Calculations on Li₄Ba₃Ge₂N₆ (C2/m, monoclinic) with r2SCANh yield a ΔH_f of -0.7 eV per atom.
With r2SCAN+U, we obtain for NiRhF7 (C2/m) a computed band gap of 0.4 eV.
Calculations on Ca12Pt7 (Im-3) with r2SCAN meta-GGA yield a ΔH_f of -0.7 eV per atom.
Calculations on HBr₂ (P-1, triclinic) with HSE06 hybrid DFT yield a computed minimum direct band gap of 3.43 eV.
Calculations on purple plague (AuAl2) (Fm-3m) with r2SCAN meta-GGA yield a modulus of rigidity (G) of 43 GPa and an E-modulus of 114 GPa.
Calculations on 3R-CaSi2 (R-3m) with r2SCAN meta-GGA yield a net magnetization of 0.0 μB per atom.
Calculations on CsLi₃Hg₂S₄ (Cmme, orthorhombic) with r2SCAN+rVV10 yield a D_calc of 4.97 g/cm^3, an energy above the convex hull of competing phases of 96 meV/atom and a cohesive energy per atom of 2.89 eV per atom.
Calculations on Ni2MnAl (I4/mmm) with r2SCAN meta-GGA yield a modulus of rigidity (G) of 69 GPa and an E-modulus of 182 GPa.